| Formula | Theory | log₁₀ of the nucleation density in islands/cm² | Fraction of the seed layer still exposed at 1 ML [%] |
|---|---|---|---|
| Rh/Rh(100) at 640 K and 3 ML/s | PBE barriers and bonds in kinetic Monte Carlo | 12.73 | 10.3 |